First-principles data

1. tetragonal AlGa2In2P5 in I-4m2: r²SCAN electron effective mass m* 0.21 m0
2. orthorhombic PSeTa in Immm: HSE V/N 17 Å³/atom
3. trigonal C2GePb2Si in P3m1: r²SCAN calculated density 7.741 g/cm³, avg. NN distance r_NN 2.122 Å, lattice constant a 3.297 Å, unit-cell parameter c 12.29 Å, mean Ge–neighbor distance (4 nearest neighbors) 2.916 Å, mean C–neighbor distance (4 nearest neighbors) 2.114 Å
4. orthorhombic Cd2CuTi6 in Fmmm, +2.25% uniaxial strain along [010], other dimensions held: GGA-PBEsol lowest zone-centre optic mode frequency (negative when imaginary) 82.32 1/cm
5. TaTiPd4Zn2 in Cmmm: r²SCAN E_form -0.5 eV atom⁻¹
6. cubic CmCo2 in Fd-3m, on the lattice of CmPt2: DFT-LDA net spin moment 3.0 Bohr magnetons per atom
7. SnSi11 in P3m1: GGA-PBEsol (remark: doubtful: two programs disagree under PBEsol) direction-averaged lattice contribution to the thermal conductivity at 300 K 33.39 W m-1 K-1, 300 K lattice thermal conductivity (LTC) transverse to the c axis 45.27 W m-1 K-1, c-axis lattice thermal conductivity at 300 K 9.629 W m-1 K-1, mean phonon thermal conductivity κ_ph at 300 K, excluding phonon-isotope scattering 35.25 W m-1 K-1
8. rhombohedral CsRbS in R-3m: TASK electron effective mass m* 0.42 m0